Calculated properties

## C6H2Br2N2O [P212121]
HSE12s results
theoretical VBM–CBM gap: 2.68 eV

## O3PbRu [P21/m], at 4 GPa
LDA results
remark: doubtful
effective mass of electrons: 0.99 m0

## ZrAuSn [P-6m2]
WC results
remark: doubtful: it includes the strain energy of another functional's geometry
total-energy difference E − E_Pnma: 18.88 meV per atom

## Ga5AlN3P3 [P3m1]
r2SCAN results
density: 4.575 g/cm3
mean nearest-neighbor separation: 2.067 Å
unit-cell parameter a: 3.497 Å
cell length c: 17.49 Å
⟨d⟩ from the P site to its 4 NNs: 2.275 Å